We ran r2SCAN on the Y-Rh-Pd compound Y2Rh2Pd [P4/mbm] and found that its mean Y Bader volume is 14.7 Å3, its mean Rh Bader volume is 22.5 Å3 and its mean Pd Bader volume is 23.8 Å3.
When Sr2Au2Bi3 [C2/m] is calculated with r2SCAN+rVV10, the mean Sr Bader volume is 20.1 Å3, the mean Au Bader volume is 30.1 Å3 and the mean Bi Bader volume is 33.3 Å3.
We ran r2SCAN on the Zr-Cu-Ga compound Zr2Cu3Ga4 [Cmce] and found that its mean Zr Bader volume is 15.4 Å3, its mean Cu Bader volume is 14.4 Å3 and its mean Ga Bader volume is 16.2 Å3.
When Ca6CuZn [I4/mmm] is calculated with r2SCAN, the mean Ca Bader volume is 28.7 Å3, the mean Cu Bader volume is 42.5 Å3 and the mean Zn Bader volume is 46.2 Å3.
When La2Pt3P (lanthanum platinum phosphide) [Fmmm] is calculated with r2SCAN, the mean La Bader volume is 20.5 Å3, the mean Pt Bader volume is 24.1 Å3 and the mean P Bader volume is 19.3 Å3.
We ran r2SCAN+rVV10 on Rb6VP4 (rubidium vanadium phosphide) [P63mc] and found that its mean Rb Bader volume is 30.4 Å3, its mean V Bader volume is 11.4 Å3 and its mean P Bader volume is 42.8 Å3.
We ran r2SCAN+rVV10 on Rb3PrTm2Se6 (rubidium praseodymium thulium selenide) [C2/m] and found that its mean Rb Bader volume is 28.1 Å3, its mean Pr Bader volume is 20.6 Å3, its mean Tm Bader volume is 15.5 Å3 and its mean Se Bader volume is 38.1 Å3.
We ran r2SCAN on the La-Pd-Ag compound La6PdAg5 [Cmmm] and found that its mean La Bader volume is 24.5 Å3, its mean Pd Bader volume is 30.2 Å3 and its mean Ag Bader volume is 29.9 Å3.
We ran r2SCAN on Nb2WCo9 [P4/mmm] and found that its mean Nb Bader volume is 12.0 Å3, its mean W Bader volume is 13.2 Å3 and its mean Co Bader volume is 11.4 Å3.
When Cu3Rh3Se8 (copper rhodium selenide) [R-3m] is calculated with r2SCAN, the mean Cu Bader volume is 14.0 Å3, the mean Rh Bader volume is 15.2 Å3 and the mean Se Bader volume is 23.2 Å3.
When the Sc-Ti compound Sc2Ti [C2/m] is calculated with r2SCAN, the mean Sc Bader volume is 17.0 Å3 and the mean Ti Bader volume is 33.1 Å3.
When Ba2PtGe (barium platinum germanide) [P21/m] is calculated with r2SCAN, the mean Ba Bader volume is 30.3 Å3, the mean Pt Bader volume is 34.7 Å3 and the mean Ge Bader volume is 31.9 Å3.
When La5Sn2Bi [I4/mcm] is calculated with r2SCAN, the mean La Bader volume is 29.3 Å3, the mean Sn Bader volume is 39.7 Å3 and the mean Bi Bader volume is 47.8 Å3.
We ran r2SCAN on Mg3Ni2AuIn3 [P-62m] and found that its mean Mg Bader volume is 6.0 Å3, its mean Ni Bader volume is 19.5 Å3, its mean Au Bader volume is 30.5 Å3 and its mean In Bader volume is 23.8 Å3.
We ran r2SCAN on the Mg-Pd-Au compound Mg2Pd2Au3 [C2/m] and found that its mean Mg Bader volume is 5.6 Å3, its mean Pd Bader volume is 18.8 Å3 and its mean Au Bader volume is 22.3 Å3.
When SrIr2Zn2B (strontium iridium zinc boride) [P4/mmm] is calculated with r2SCAN, the mean Sr Bader volume is 17.8 Å3, the mean Ir Bader volume is 20.4 Å3, the mean Zn Bader volume is 16.3 Å3 and the mean B Bader volume is 8.2 Å3.
When the Mg-Rh-Au compound Mg4Rh3Au [R-3m] is calculated with r2SCAN, the mean Mg Bader volume is 5.2 Å3, the mean Rh Bader volume is 24.7 Å3 and the mean Au Bader volume is 26.6 Å3.
We ran r2SCAN on the La-Pd-Cu compound LaPdCu4 [F-43m] and found that its mean La Bader volume is 18.8 Å3, its mean Pd Bader volume is 19.7 Å3 and its mean Cu Bader volume is 13.4 Å3.
We ran r2SCAN on the Y-Zn-Ga compound YZn6Ga2 [P4/mmm] and found that its mean Y Bader volume is 16.5 Å3, its mean Zn Bader volume is 15.1 Å3 and its mean Ga Bader volume is 19.7 Å3.
We ran r2SCAN+U+rVV10 on WRb2I2Br4 [I4/mmm] and found that its mean Rb Bader volume is 29.5 Å3, its mean W Bader volume is 15.0 Å3, its mean I Bader volume is 45.9 Å3 and its mean Br Bader volume is 37.5 Å3.
We ran r2SCAN on Cs4YF7 (cesium yttrium fluoride) [C2/m] and found that its mean Cs Bader volume is 36.2 Å3, its mean Y Bader volume is 12.3 Å3 and its mean F Bader volume is 18.3 Å3.
We ran r2SCAN on PdLi4P2S8 [P-1] and found that its mean Li Bader volume is 4.0 Å3, its mean Pd Bader volume is 18.2 Å3, its mean P Bader volume is 10.5 Å3 and its mean S Bader volume is 31.6 Å3.
We ran r2SCAN+U on CaV5O7 (calcium vanadium oxide) [P21/m] and found that its mean Ca Bader volume is 10.7 Å3, its mean V Bader volume is 8.8 Å3 and its mean O Bader volume is 11.5 Å3.
When Cs2K2PuO6 [C2/m] is calculated with r2SCAN, the mean Cs Bader volume is 34.9 Å3, the mean K Bader volume is 19.7 Å3, the mean Pu Bader volume is 12.6 Å3 and the mean O Bader volume is 17.2 Å3.